First-principles data

- rhombohedral barium metatitanate, (0001) in-plane biaxial strain of -1.5%: WC (remark: doubtful: the result may have an error that comes from the set-up or the analysis) hole mass (harmonic mean over directions) 1.122 m_e
- InGaAl2O6 (Cm): PBEsol+D3(BJ) hole mass (harmonic mean over directions) 3.200 m_e